{"compound": "BaRh2B2", "space_group": "I4/mmm", "method": "Meep, on r2SCAN", "wire-grid extinction ratio at 365 nm [dB]": 21.2, "wire-grid transmittance at 365 nm [%]": 66}
{"compound": "orthorhombic BiFeO₃", "method": "Meep, on r2SCAN with the gap of HSE06", "wire-grid extinction ratio at 365 nm [dB]": 10.4, "wire-grid transmittance at 365 nm [%]": 81}
{"compound": "Zn₂VO₄", "space_group": "P4₁22, no. 91", "method": "Meep, on r2SCAN+rVV10 with the gap of HSE06", "wire-grid extinction ratio at 365 nm [dB]": 3.1, "wire-grid transmittance at 365 nm [%]": 84}
{"compound": "Sc₃Cu₄Ge₄", "space_group": "Immm, no. 71", "method": "Meep, on r2SCAN", "wire-grid extinction ratio at 365 nm [dB]": 31.6, "wire-grid transmittance at 365 nm [%]": 66}
{"compound": "Ba₂Cr₂Ti₄O₁₃", "space_group": "C2/m, no. 12", "method": "Meep, on r2SCAN with the gap of HSE06", "wire-grid extinction ratio at 365 nm [dB]": 0.1, "wire-grid transmittance at 365 nm [%]": 96}
{"compound": "Fe₂Si", "space_group": "P3̄m1, no. 164", "method": "Meep, on r2SCAN+rVV10", "wire-grid extinction ratio at 365 nm [dB]": 28.3, "wire-grid transmittance at 365 nm [%]": 66}
{"compound": "BiSc₃Te₂", "space_group": "Immm, no. 71", "method": "Meep, on r2SCAN+rVV10", "wire-grid extinction ratio at 365 nm [dB]": 22.3, "wire-grid transmittance at 365 nm [%]": 67}
{"compound": "Ho₅S₇", "space_group": "C2/m, no. 12", "method": "Meep, on r2SCAN", "wire-grid extinction ratio at 365 nm [dB]": 4.2, "wire-grid transmittance at 365 nm [%]": 89}
{"compound": "YHfN₂", "space_group": "R3̄m, no. 166", "method": "Meep, on r2SCAN", "wire-grid extinction ratio at 365 nm [dB]": 5.8, "wire-grid transmittance at 365 nm [%]": 80}
{"compound": "bcc Fe", "space_group": "Im-3m", "method": "Meep, on r2SCAN+rVV10", "wire-grid extinction ratio at 365 nm [dB]": 38.0, "wire-grid transmittance at 365 nm [%]": 64}
{"compound": "Ho₂RuIr₃", "space_group": "P6₃/mmc, no. 194", "method": "Meep, on r2SCAN", "wire-grid extinction ratio at 365 nm [dB]": 32.6, "wire-grid transmittance at 365 nm [%]": 67}
{"compound": "AgCuSe₃", "space_group": "C2/c, no. 15", "method": "Meep, on r2SCAN", "wire-grid extinction ratio at 365 nm [dB]": 15.4, "wire-grid transmittance at 365 nm [%]": 70}
{"compound": "TbTi₂Ga₄", "space_group": "I4/mmm, no. 139", "method": "Meep, on r2SCAN", "wire-grid extinction ratio at 365 nm [dB]": 30.1, "wire-grid transmittance at 365 nm [%]": 65}
{"compound": "Hg5Te4Se", "space_group": "R3m", "method": "Meep, on r2SCAN+rVV10", "wire-grid extinction ratio at 365 nm [dB]": 17.2, "wire-grid transmittance at 365 nm [%]": 69}
{"compound": "La₂ZnNiO₆", "space_group": "R3̄, no. 148", "system": "gap: G0W0, wavelength: 365, period: 100, width: 30, height: 150", "method": "Meep, on r2SCAN+U with the gap of G₀W₀@r2SCAN", "wire-grid extinction ratio at 365 nm [dB]": 17.2, "wire-grid transmittance at 365 nm [%]": 63}
{"compound": "Ta₃NbC₂", "space_group": "P3m1, no. 156", "method": "Meep, on r2SCAN", "wire-grid extinction ratio at 365 nm [dB]": 32.1, "wire-grid transmittance at 365 nm [%]": 65}
{"compound": "W₃Si₄", "space_group": "I4/mmm, no. 139", "method": "Meep, on r2SCAN", "wire-grid extinction ratio at 365 nm [dB]": 47.9, "wire-grid transmittance at 365 nm [%]": 59}
{"compound": "Cu₂GeTeS₂", "space_group": "Imm2, no. 44", "system": "gap: own, wavelength: 365, period: 100, width: 30, height: 150", "method": "Meep, on r2SCAN", "wire-grid extinction ratio at 365 nm [dB]": 22.7, "wire-grid transmittance at 365 nm [%]": 68}
{"compound": "NaLa₃Te₄", "space_group": "I4/mmm, no. 139", "method": "Meep, on r2SCAN+rVV10", "wire-grid extinction ratio at 365 nm [dB]": 13.5, "wire-grid transmittance at 365 nm [%]": 76}
{"compound": "Nd₆TmS₈", "space_group": "Fm3̄m, no. 225", "method": "Meep, on r2SCAN", "wire-grid extinction ratio at 365 nm [dB]": 1.8, "wire-grid transmittance at 365 nm [%]": 91}
{"compound": "BiMnO₃", "space_group": "Pnma, no. 62", "method": "Meep, on r2SCAN", "wire-grid extinction ratio at 365 nm [dB]": 6.4, "wire-grid transmittance at 365 nm [%]": 86}
{"compound": "Fe₇Co", "space_group": "Im3̄m, no. 229", "method": "Meep, on r2SCAN", "wire-grid extinction ratio at 365 nm [dB]": 35.3, "wire-grid transmittance at 365 nm [%]": 65}
{"compound": "Tl₂PdSe₂", "space_group": "Pbam, no. 55", "method": "Meep, on r2SCAN+rVV10", "wire-grid extinction ratio at 365 nm [dB]": 29.4, "wire-grid transmittance at 365 nm [%]": 65}
{"compound": "Y₅Re₂O₁₂", "space_group": "C2/m, no. 12", "system": "gap: own, wavelength: 365, period: 100, width: 30, height: 150", "method": "Meep, on r2SCAN", "wire-grid extinction ratio at 365 nm [dB]": 2.7, "wire-grid transmittance at 365 nm [%]": 90}
{"compound": "fingerite (Cu₁₁V₆O₂₆)", "method": "Meep, on r2SCAN+U with the gap of HSE06", "wire-grid extinction ratio at 365 nm [dB]": 2.0, "wire-grid transmittance at 365 nm [%]": 93}
{"compound": "Ti₈C₄N₃", "space_group": "C2/m, no. 12", "system": "gap: HSE06, wavelength: 365, period: 100, width: 30, height: 150", "method": "Meep, on PBEsol", "wire-grid extinction ratio at 365 nm [dB]": 32.9, "wire-grid transmittance at 365 nm [%]": 64}
{"compound": "Cu₂HgSnTe₂S₂", "space_group": "C2, no. 5", "method": "Meep, on r2SCAN+rVV10", "wire-grid extinction ratio at 365 nm [dB]": 23.0, "wire-grid transmittance at 365 nm [%]": 68}
{"compound": "ScSn₂", "space_group": "I4₁/amd, no. 141", "method": "Meep, on r2SCAN", "wire-grid extinction ratio at 365 nm [dB]": 31.5, "wire-grid transmittance at 365 nm [%]": 68}
{"compound": "La5Os2O12", "space_group": "C2/m", "method": "Meep, on r2SCAN with the gap of HSE06", "wire-grid extinction ratio at 365 nm [dB]": 1.9, "wire-grid transmittance at 365 nm [%]": 93}
{"compound": "BaLa₂O₂", "space_group": "I4/mmm, no. 139", "method": "Meep, on r2SCAN", "wire-grid extinction ratio at 365 nm [dB]": 3.8, "wire-grid transmittance at 365 nm [%]": 58}
{"compound": "ZrSe₅", "space_group": "Cmcm, no. 63", "method": "Meep, on r2SCAN", "wire-grid extinction ratio at 365 nm [dB]": 12.9, "wire-grid transmittance at 365 nm [%]": 71}
{"compound": "ScFeB₄", "space_group": "Pbam, no. 55", "method": "Meep, on r2SCAN", "wire-grid extinction ratio at 365 nm [dB]": 32.0, "wire-grid transmittance at 365 nm [%]": 65}